First-principles data

Compound & Symmetry & Case & Functional & Remark & Result \\
\hline
diamond cubic silicon & Fd-3m, cubic & Al substitutional paired with an interstitial Na atom, charge 0, atom: Na with 1 Al at 2.53 Å and 9 Si at 2.53 to 2.79 Å, part of the defect & r²SCAN ΔSCF & such values missed their lab check, which had only other elements; one k-point can split like atoms by about 0.3 eV & ΔE$_{B}$(Na 1s) relative to Na_i (q = +1) -0.49 eV; initial-state contribution to the Na 1s core-level shift relative to interstitial Na in charge state +1 -0.48 eV; final-state contribution to the Na 1s core-level shift relative to interstitial Na in charge state +1 -0.01 eV \\
wurtzite zinc oxide & P6$_{3}$mc, hexagonal & Na at the Zn position paired with Si at the Zn position, charge +1, atom: Na with 4 O at 2.16 to 2.26 Å, part of the defect & HSE06 ΔSCF on r²SCAN geometries & such values missed their lab check, which had only other elements & Na 1s XPS chemical shift vs. Na on the Zn site (q = -1) 1.10 eV \\